Q: What does r²SCAN give for a Ga atom (bonded to 4 O; 2.89 Å from the defect) at interstitial H (charge -1; as a hydroxyl; nearest metals Zn at 2.5 Å, Zn at 2.6 Å, Ga at 2.9 Å, In at 3.4 Å and Ga at 3.5 Å) in amorphous oxide with a metal composition of In:Ga:Zn = 1:1:2 (remark: not checked against measurements; a learned potential made the glass; metals trap two of the electrons, and in HSE06 such forms are almost never as stable as charge +1; without the cell's charged background, about 0.2 eV higher per unit of positive charge; with the core hole its sign may differ)?
A: The initial-state Ga 1s binding energy relative to the average for gallium in the defect-free film is -0.19 eV and the initial-state Ga 1s core-level binding energy shift relative to the same atom in the defect-free structure is 0.09 eV.

Q: What does HSE06+rVV10 on r2SCAN+rVV10 geometries give for single Zr adatom on a free-standing pristine 1T-PtSe2 monolayer (remark: not checked against measurements)?
A: The through-plane migration barrier across the sheet from the deepest site is 3.87 eV.

Task: estimate the r2SCAN+rVV10 result for the reaction Ru(tmm)(CO)3 → Ru(tmm)(CO)2* + CO (Ru(tmm)(CO)3 = tricarbonyl(trimethylenemethane)ruthenium) at a full inhibitor layer of HCOOH (bound by HCOOH + OH* → CHO2* + H2O; 1.4 per nm²) on methylated a-SiO2 (SiOCH model) with 2.8 Si-CH3 and 1.4 OH per nm² (surface cell area 1.45 nm²) (remark: not checked against measurements; an unconfirmed saddle; one patch of a glass that a learned potential made; the slab may have a lower form).
Answer: ETS relative to the separated reactants 1.26 eV, activation barrier from the adsorbed state 1.78 eV and ΔETS, inhibited minus uninhibited surface, each at its best site 0.06 eV

Task: estimate the r²SCAN result for Sc on Ga's site next to a vacancy of Ga in wurtzite GaN (P63mc) (net spin 2 μB at charge +1 and 3 μB at charge 0) (remark: may be a broken-symmetry spin state; the spin is unsure; the pair isn't bound at some charges; one charge would lose its carrier to a band).
Answer: mass-weighted atomic displacement between the relaxed +1 and 0 charge states 1.23 amu^½ Å and largest atomic displacement between the +1 and 0 charge states 0.10 Å

Task: estimate the DD-PBE0 result for one N atom replacing one O atom in a-InGaZnO4 at a reduced density of 5.53 g/cm³ (original O-site coordination: 1 Zn + 2 In at 1.96, 2.05 and 2.07 Å, respectively) (remark: a learned potential made the glass; not checked against measurements, and a related check on crystals missed; a single hole may be bound too weakly; one site in one model).
Answer: charge-state transition level (0/-) under the CBM 1.03 eV and charge-state transition level (0/-) referenced to the VBM 2.45 eV

Task: estimate the harmonic transition-state theory on r2SCAN+rVV10//rev-vdW-DF2 result for the reaction O2* → 2 O* on Si-terminated MnP-type RhSi(011) (axes b < a < c) (remark: the same calculation in rev-vdW-DF2 missed its lab check on barriers; it probably has a faster way to split).
Answer: log10 of the forward rate coefficient in s⁻¹ at 200 °C 12.8, log10 of the forward rate coefficient in s⁻¹ at 300 °C 12.8, log10 of the forward rate coefficient in s⁻¹ at 400 °C 12.8, log10 of the backward rate constant in site⁻¹ s⁻¹ at 300 °C and unit coverages -9.4 and log10 of the reactive sticking coefficient at 300 °C 0.0

Task: estimate the HSE06-D3(BJ)//r2SCAN+rVV10 result for the reaction OH* + BuCCH → C6H9* + H2O (BuCCH = 1-hexyne) on OH-terminated amorphous Al2O3 (7.2 OH nm⁻²) (surface cell area 1.11 nm²) (remark: not checked against measurements; one patch of a glass that a learned potential made; the slab has a lower form).
Answer: energy of the adsorbed products relative to the separated reactants 0.00 eV, reaction energy from the separated reactants to the separated products 1.08 eV, annealed-surface reaction energy, separated reactants to separated products 0.77 eV and byproduct desorption energy, E_des 1.08 eV

Q: What does B2GP-PLYP-D3(BJ)//ωB97X-D3(BJ) give for gaseous SnHI3 (name: hydridotriiodotin) (remark: not checked against measurements)?
A: The vertical IP is 9.55 eV, the adiabatic ionization energy is 9.06 eV and the AEA is 2.24 eV.